First-principles data

- a bilayer of PtSSe (S-Pt-Se from the bottom) on PtSe2 midway between AbC AcB and AbC BaC stacking, sites lettered from the bottom, anions in capitals, strained to a common lattice: rev-vdW-DF2 (remark: not checked against measurements) out-of-plane potential difference (top minus bottom, in vacuum) 465.2 mV
- bilayer of H-MoSeTe (Se-Mo-Te from the bottom) in AbA AbA stacking, anion positions in capital letters, lowest atomic plane first: optB86b-vdW (remark: not checked against measurements) out-of-plane potential difference (top minus bottom, in vacuum) 1306.9 mV
- bilayer van der Waals heterostructure of CdCl₂ on GaSe with parallel AbbA CaB stacking, bottom-up stacking notation, uppercase anions, strained into a commensurate 1×1 cell: rev-vdW-DF2 (remark: not checked against measurements) out-of-plane potential difference (top minus bottom, in vacuum) 41.3 mV, rigid-layer shear (C) mode frequency 14.7 cm^-1, interlayer breathing mode frequency in the rigid-layer approximation 28.0 cm^-1
- a bilayer of GaSe-type Ga2SSe (Se-Ga-Ga-S from the bottom) on GaS midway between AbbA BccB and AbbA CaaC stacking, sites lettered from the bottom, anions in capitals, strained to a common lattice: optB86b-vdW (remark: not checked against measurements) out-of-plane potential difference (top minus bottom, in vacuum) -244.9 mV
- a bilayer of GaSe-type GaInSe2 (Se-Ga-In-Se from the bottom) in AbbA AbbA stacking, sites lettered from the bottom, anions in capitals: HSE06-D3(BJ) on r²SCAN+rVV10 geometries (remark: not checked against measurements) out-of-plane potential difference (top minus bottom, in vacuum) -468.2 mV
- an antiparallel bilayer of CdI2-type ZnBr2 on ZrS2 in AbC AcB stacking, sites lettered from the bottom, anions in capitals, strained to a common lattice: HSE06-D3(BJ) on r²SCAN+rVV10 geometries (remark: not checked against measurements) out-of-plane potential difference (top minus bottom, in vacuum) 66.6 mV
- In₂S₃/In₂S₃ bilayer with α-In₂Se₃-type layers, sixfold sides facing each other and stacking sequence AbBcA BaCcB, +2% in-plane biaxial strain, sites labeled bottom to top, uppercase for anions and lowercase for cations: HSE06-D3(BJ) on r²SCAN+rVV10 geometries (remark: not checked against measurements) out-of-plane potential difference (top minus bottom, in vacuum) -21.3 mV
- a bilayer of H-WSTe (S-W-Te from the bottom) in AbA CbC stacking, sites lettered from the bottom, anions in capitals: optB86b-vdW (remark: not checked against measurements) out-of-plane potential difference (top minus bottom, in vacuum) 2544.1 mV, rigid-layer shear (C) mode frequency 9.9 cm^-1, interlayer breathing mode frequency in the rigid-layer approximation 23.5 cm^-1
- a bilayer of GaSe-type Ga2SSe (Se-Ga-Ga-S from the bottom) on GaSe in AbbA BaaB stacking, sites lettered from the bottom, anions in capitals, strained to a common lattice: rev-vdW-DF2 (remark: not checked against measurements) out-of-plane potential difference (top minus bottom, in vacuum) -265.8 mV, rigid-layer shear (C) mode frequency 12.9 cm^-1, interlayer breathing mode frequency in the rigid-layer approximation 26.4 cm^-1
- parallel bilayer of MgBr2 on GaSe midway between AbbA BcA and AbbA CaB stacking, bottom-up stacking notation, uppercase anions, strained into a commensurate 1×1 cell: rev-vdW-DF2 (remark: not checked against measurements) out-of-plane potential difference (top minus bottom, in vacuum) 106.0 mV
- antiparallel bilayer of CdI₂-structured ZnBr₂ atop GaSe in the AbbA AcB stacking order, bottom-up stacking notation, uppercase anions, strained into a commensurate 1×1 cell: rev-vdW-DF2 (remark: not checked against measurements) out-of-plane potential difference (top minus bottom, in vacuum) 29.9 mV
- monolayer PtSSe on monolayer SnS₂, Se-Pt-S from the bottom, in the stacking halfway between AbC AbC and AbC BcA, bottom-up stacking notation, uppercase anions, strained into a commensurate 1×1 cell: rev-vdW-DF2 (remark: not checked against measurements) out-of-plane potential difference (top minus bottom, in vacuum) -703.8 mV
- antiparallel bilayer of CdI2-type ZnBr2 on SnS2 midway between AbC AcB and AbC BaC stacking, bottom-up stacking notation, uppercase anions, strained into a commensurate 1×1 cell: optB86b-vdW (remark: not checked against measurements) out-of-plane potential difference (top minus bottom, in vacuum) 103.0 mV
- bilayer of SnSSe (Se-Sn-S from the bottom) on GaSe in AbbA AbC stacking, bottom-up stacking notation, uppercase anions, strained into a commensurate 1×1 cell: HSE06-D3(BJ) on r²SCAN+rVV10 geometries (remark: not checked against measurements) out-of-plane potential difference (top minus bottom, in vacuum) -345.3 mV
- a bilayer of MoSiGeN4 (N-Si-N-Mo-N-Ge-N from the bottom) on WSi2N4 in AbBcBbA CaAbAaC stacking, sites lettered from the bottom, anions in capitals, strained to a common lattice: HSE06-D3(BJ) on r²SCAN+rVV10 geometries (remark: not checked against measurements) out-of-plane potential difference (top minus bottom, in vacuum) -725.3 mV
- bilayer of α-In2Se3-type Al2Te3 (fourfold side down) in AbBcA CaAbC stacking, anion positions in capital letters, lowest atomic plane first: HSE06-D3(BJ) on r²SCAN+rVV10 geometries (remark: not checked against measurements; rough, as the gap is nearly or fully closed) out-of-plane potential difference (top minus bottom, in vacuum) -2831.3 mV